First-principles data

With PW91, we obtain for Cs6Y2ScAs3Se3 in P-62m (remark: doubtful: it includes the strain energy of another functional's geometry) an energy of mixing ΔE_mix (reference states: Cs2YAsSe and Cs2ScAsSe, both in space group P-6m2) of -1.606 meV atom⁻¹.